Computed values

## Sr-doped monoclinic ZrO2 (P21/c) with Sr on 3.12% of cation sites and charge-compensating vacancies on 1.56% of O sites, stress-free, one quasi-random Zr31SrO63 cell
r2SCAN+rVV10 results
mass density: 5.771 g/cm^3
effective polar phonon wavenumber: 342 cm^-1

## polar orthorhombic (Pca21) ZrO2 with Ba on 6.25% of the cation sites and compensating vacancies on 3.12% of the O sites, stress-free, one quasi-random Zr30Ba2O62 cell
r2SCAN+rVV10 results
mass density: 6.011 g/cm^3
effective polar phonon wavenumber: 291 cm^-1

## monoclinic (P21/c) HfO2 with Ba on 3.12% of the cation sites and compensating vacancies on 1.56% of the O sites, stress-free, one quasi-random Hf31BaO63 cell
r2SCAN+rVV10 results
mass density: 10.048 g/cm^3
effective polar phonon wavenumber: 338 cm^-1

## solid Al(C7H13N2)(Me)2 (C7H13N2 has SMILES CN=C(C)C=C(C)[N-]C), molecular crystal, space group Pmmn, 2 formula units per primitive cell
rev-vdW-DF2 results
density: 1.126 g/cm^3
smallest lattice constant: 7.383 Å
second-shortest cell length: 7.988 Å
longest lattice parameter: 9.112 Å
lowest optical phonon frequency at Γ: 19 cm^-1

## Gd-doped tetragonal (P42/nmc) ZrO2 with Gd on 6.25% of cation sites and compensating vacancies on 1.56% of O sites, clamped to the polar phase's (001) plane at 0% biaxial strain, in its own lowest orientation, one quasi-random Zr30Gd2O63 cell
r2SCAN+rVV10 results
mass density: 6.154 g/cm^3
effective polar phonon wavenumber: 208 cm^-1

## Sr-doped monoclinic ZrO2 (P21/c) with Sr on 3.12% of cation sites and charge-compensating vacancies on 1.56% of O sites, clamped to the polar phase's (001) plane at 0% biaxial strain, in its own lowest orientation, one quasi-random Zr31SrO63 cell
r2SCAN+rVV10 results
mass density: 5.817 g/cm^3
effective polar phonon wavenumber: 343 cm^-1

## P21/c HfO2 with 12.5% of the cations replaced by In and 12.5% by Nb, stress-free, one quasi-random Hf24In4Nb4O64 cell
r2SCAN+rVV10 results
mass density: 9.324 g/cm^3
effective polar phonon wavenumber: 335 cm^-1

## Zn0.67Mg0.33O (wurtzite), Y content 4.17% of cation sites, compensating cation vacancies 2.08% of cation sites, stress-free, one quasi-random Zn29Mg16Y2O48 cell
r2SCAN+rVV10 results
mass density: 4.710 g/cm^3
effective polar phonon frequency perpendicular to the c axis: 435 cm^-1
effective polar phonon frequency along the c axis: 364 cm^-1

## monoclinic (P21/c) HfO2, stress-free
r2SCAN+rVV10 results
mass density: 10.206 g/cm^3
effective polar phonon wavenumber: 346 cm^-1

## ZrSi2 [Cmcm], randomly placed Si vacancies, 11.8 per 100 lattice sites, or 18% of the Si sites
PBEsol results
ρ: 4.79 g/cm^3
ΔV/V_0 vs. the defect-free crystal with equal site count (uncertainty ≥ 0.5 percentage points): -2.6 %

## Mg-doped monoclinic ZrO2 (P21/c) with Mg on 6.25% of cation sites and charge-compensating vacancies on 3.12% of O sites, stress-free, one quasi-random Zr30Mg2O62 cell
r2SCAN+rVV10 results
mass density: 5.611 g/cm^3
effective polar phonon wavenumber: 350 cm^-1

## AlN (wurtzite), Zr content 6.25% of cation sites, compensating cation vacancies 2.08% of cation sites, (0001) film at -2% biaxial strain, one quasi-random Al44Zr3N48 cell
r2SCAN+rVV10 results
mass density: 3.561 g/cm^3
effective polar phonon frequency perpendicular to the c axis: 678 cm^-1
effective polar phonon frequency along the c axis: 528 cm^-1

## polar orthorhombic (Pca21) HfO2 with Y on 6.25% of the cation sites and compensating vacancies on 1.56% of the O sites, (001) film at +1% biaxial strain, one quasi-random Hf30Y2O63 cell
r2SCAN+rVV10 results
mass density: 9.996 g/cm^3
effective polar phonon wavenumber: 294 cm^-1

## Ti [P63/mmc], randomly placed Si atoms on Ti sites, 3.1 per 100 lattice sites
PBEsol results
ρ: 4.74 g/cm^3
ΔV/V_0 vs. the defect-free crystal with equal site count (uncertainty ≥ 0.5 percentage points): -1.1 %

## TaC [Fm-3m], aluminum atoms randomly occupying tantalum lattice sites, 2.9 per 100 lattice sites, or 6% of the Ta sites
PBEsol results
ρ: 14.1 g/cm^3
ΔV/V_0 vs. the defect-free crystal with equal site count (uncertainty ≥ 0.5 percentage points): -0.7 %

## monoclinic (P21/c) ZrO2 with La on 3.12% of the cation sites, Ga on 3.12% of the cation sites and compensating vacancies on 1.56% of the O sites, stress-free, one quasi-random Zr30LaGaO63 cell
r2SCAN+rVV10 results
mass density: 5.826 g/cm^3
effective polar phonon wavenumber: 337 cm^-1

## wurtzite-structure AlN containing 8.33 at.% zinc and 8.33 at.% hafnium relative to total cations, (0001) film at -2% biaxial strain, one quasi-random Al40Zn4Hf4N48 cell
r2SCAN+rVV10 results
mass density: 4.471 g/cm^3
effective polar phonon frequency perpendicular to the c axis: 662 cm^-1
effective polar phonon frequency along the c axis: 561 cm^-1

## wurtzite polymorph of Al0.75Sc0.25N with As substituting for 4.17 of every 100 anions, stress-free, one quasi-random Al36Sc12N46As2 cell
r2SCAN+rVV10 results
mass density: 3.445 g/cm^3
effective polar phonon frequency perpendicular to the c axis: 595 cm^-1
effective polar phonon frequency along the c axis: 501 cm^-1

## wurtzite-structure AlN containing 8.33 at.% calcium and 8.33 at.% silicon relative to total cations, (0001) film at 0% biaxial strain, one quasi-random Al40Ca4Si4N48 cell
r2SCAN+rVV10 results
mass density: 3.257 g/cm^3
effective polar phonon frequency perpendicular to the c axis: 636 cm^-1
effective polar phonon frequency along the c axis: 578 cm^-1

## solid C2H10BN (SMILES [BH3-][NH+](C)C), molecular crystal, space group P21/c, 4 formula units per primitive cell
rev-vdW-DF2 results
density: 0.838 g/cm^3
unique-axis cell parameter: 5.755 Å
lowest optical phonon frequency at Γ: 35 cm^-1

## Pca2₁ ZrO2:N (3.12% anion-site substitution, 1.56% of O sites vacant for charge compensation), (111) film at +2% biaxial strain, Zr32O61N2 cell
r2SCAN+rVV10 results
mass density: 5.858 g/cm^3
effective polar phonon wavenumber: 286 cm^-1

## ferroelectric orthorhombic (Pca2_1) HfO2 with 3.12% uncompensated oxygen vacancies (per O site), (111) film at -2% biaxial strain, Hf32O62 cell
r2SCAN+rVV10 results
mass density: 10.827 g/cm^3
effective polar phonon wavenumber: 329 cm^-1

## solid Cu4(hmds)4, molecular crystal, space group P2/c, 2 formula units per primitive cell
rev-vdW-DF2 results
density: 1.379 g/cm^3
unique-axis cell parameter: 13.243 Å

## wurtzite-structure GaN containing 16.7 at.% zinc and 16.7 at.% tin relative to total cations, stress-free, one quasi-random Ga32Zn8Sn8N48 cell
r2SCAN+rVV10 results
mass density: 6.310 g/cm^3
effective polar phonon frequency perpendicular to the c axis: 511 cm^-1
effective polar phonon frequency along the c axis: 490 cm^-1